DFT results

Compound  Case  Method  Remark  ns(defect) − ns(no defect) within the same atom's sphere
amorphous In-Ga-Zn oxide (In:Ga:Zn = 2:3:1)  In atom (with a share of the trapped electrons; neighbours O at 2.17, 2.21, 2.22, 2.23 and 2.30 Å; nearest metal Ga at 2.84 Å; 1.88 Å from the defect) at an O vacancy (charge 0; the missing O was bonded to 1 In and 2 Ga; nearest metals Ga at 1.5 Å, In at 1.9 Å, Ga at 2.4 Å, Ga at 3.3 Å and Ga at 3.7 Å)  r2SCAN  a learned potential made the glass  0.05
amorphous In-Ga-Zn oxide (In:Ga:Zn = 2:1:1)  In atom (with a share of the trapped electrons; neighbours O at 2.15 and 2.55 Å; H at 2.34 Å; nearest metal Zn at 2.95 Å; 2.34 Å from the defect) at an O vacancy with one H 3.7 Å away (charge -1; as H on metal; the missing O was bonded to 1 In, 1 Ga and 1 Zn; the metals nearest to the vacant site are In at 2.2 Å, In at 2.6 Å, Ga at 3.3 Å, Zn at 3.6 Å and Ga at 3.8 Å)  r2SCAN  a learned potential made the glass; it may ionize in a larger cell; metals trap two of the electrons, and in HSE06 such forms are almost never as stable as charge +1; includes a lasting rearrangement of the glass  0.42